Simulation summary

PBEsol + spin-orbit coupling + Landauer transport gives the CsCl-type IrAl(110) / 4 atomic planes of hcp Ru(0001) / CsCl-type IrAl(110) junction (listed from the bottom up, matched at 5:10:5 surface cells, strained by up to 3.2%, close-packed rows parallel) (remark: the same calculation in r2SCAN missed its lab check on sharp joins of pure metals; an idealized interface) a specific resistance of 11.1 fΩ m², a mean electron reflection probability of 77.5 % and a Landauer conductance per area of 0.07005 ×10¹⁵ S/m².
PBEsol + non-self-consistent spin-orbit coupling on rescaled r²SCAN geometries predicts that a freestanding [100]-oriented nanowire, 0.46 nm in diameter, of Mo2N (space group I41/amd) (6 atoms per repeat, as Mo4N2, 300 K, current along the wire) (remark: not checked against measurements; run without spin, though it may be magnetic) has a ballistic conductance (Fermi level shifted by -0.2 eV) of 2.93 G₀, a ballistic conductance (Fermi level shifted by -0.1 eV) of 2.77 G₀, a ballistic conductance (Fermi level shifted by +0.1 eV) of 2.02 G₀ and a ballistic conductance (Fermi level shifted by +0.2 eV) of 2.00 G₀.